1. S at the (3 -4 0)/(2 -11 10) Σ75 asymmetric GB (52.2°) of fcc Rh, most stable arrangement found, 3.69 solute atoms per nm²: r2SCAN shortest S-Rh distance 2.20 Å, mean Bader charge of the S solute atoms -0.32 e, mean Voronoi volume of the S solute atoms 12.9 Å³